Simulation summary

crystal	symmetry	system	method	summed spin population Σρ(Be) [electrons]	summed spin population Σρ(C) [electrons]	summed spin population Σρ(S) [electrons]	summed spin population Σρ(Si) [electrons]
4H-silicon carbide	P6_3mc	S substitutional on C next to a Be substitutional on Si, 4H polytype, Si(h) and C(k) sites, q = +1, S = 1/2, ~C1	HSE06 hybrid DFT	0.07	0.87	0.03	0.04